Simulation summary

compound & symmetry & system & measured & functional & formation energy per atom [eV atom⁻¹] \\
\hline
WS$_{2}$ & R3m & - & WS2 (P63/mmc): formation enthalpy -62 kcal/mol, or -0.896 eV/atom (298 K) & DFT (PBE) & -0.83 \\
AgRhSe$_{2}$ & P$\bar{3}$m1 & - & - & r2SCAN+rVV10 & -0.33 \\
NaTlF4 & I41/amd & - & - & optB86b-vdW & -2.25 \\
NiZr$_{2}$NbTe$_{6}$ & P6$_{3}$22 & - & - & DFT-LDA & -0.65 \\
HfZrB$_{4}$ & Cmmm & - & - & r2SCAN meta-GGA & -0.63 \\
Rb$_{2}$SnTa$_{2}$O$_{7}$ & Fmm2 & - & - & r2SCAN meta-GGA & -2.55 \\
HfCu2Si2 & I4/mmm & - & - & r2SCAN meta-GGA & -0.40 \\
elpasolite K$_{2}$LiAlF$_{6}$ & - & - & - & PBE0 & -3.35 \\
SrTiF$_{6}$ & R$\bar{3}$m & - & - & r2SCAN meta-GGA & -3.93 \\
VO$_{2}$ & Pca2$_{1}$ & - & V2O4 (alpha, P21/c): formation enthalpy -1427.2 kJ/mol (298 K) & DFT (PBE) & -2.19 \\
Sr2Au2ZnAs & Pmma & - & - & r2SCAN meta-GGA & -0.82 \\
Eu2BeZnSi2 & Pmmn & - & - & r2SCAN meta-GGA & -0.52 \\
CoFeS$_{2}$ & Pccm & - & - & r2SCAN+rVV10 & -0.43 \\
V3F8 & R-3 & - & - & r2SCAN+U & -3.09 \\
Fe$_{2}$PdSi & F$\bar{4}$3m & - & - & r2SCAN meta-GGA & -0.23 \\
Tl$_{2}$SnS$_{3}$ & Cmc2$_{1}$ & - & - & r2SCAN meta-GGA & -0.49 \\
LaNdFe$_{2}$O$_{6}$ & Pmc2$_{1}$ & - & - & r2SCAN+U & -2.83 \\
MgHg3Se4 & R3m & - & - & r2SCAN+rVV10 & -0.53 \\
MnPt2Zn & P4/mmm & - & - & r2SCAN meta-GGA & -0.68 \\
Cs$_{3}$TiCl$_{4}$F$_{2}$ & I4/mmm & - & - & DFT (PBE) & -2.33 \\
GaAl(PO$_{4}$)$_{2}$ & C2 & - & - & r2SCAN meta-GGA & -2.58 \\
Ni$_{3}$ScO$_{3}$N & Pm$\bar{3}$m & - & - & r2SCAN meta-GGA & -1.44 \\
LuCd2 & P6/mmm & - & - & r2SCAN meta-GGA & -0.29 \\
LiCrS$_{2}$ & Pnnm & - & - & r2SCAN+rVV10 & -1.21 \\
Ba$_{3}$Cu$_{2}$Ag$_{4}$Ge$_{6}$ & I4/mmm & - & - & r2SCAN meta-GGA & -0.34 \\
Pd$_{2}$Au$_{7}$P & P$\bar{6}$m2 & - & - & r2SCAN meta-GGA & -0.09 \\
NaLi$_{2}$TaO$_{4}$ & Pmn2$_{1}$ & - & - & r2SCAN meta-GGA & -2.60 \\
LuMnFeO$_{4}$ & P2$_{1}$/m & - & - & r2SCAN meta-GGA & -2.54 \\
CsCu$_{2}$I$_{3}$ & Cmcm & - & - & HSEsol & -0.81 \\
Y$_{4}$Cu$_{3}$Ga$_{2}$Ge$_{3}$ & P$\bar{6}$m2 & - & - & DFT (PBE) & -0.63 \\
Os3Al2Ge3 & P-4n2 & - & - & r2SCAN meta-GGA & -0.20 \\
Ti2B2N & R-3m & no spin & - & DFT (PBE) & -1.30 \\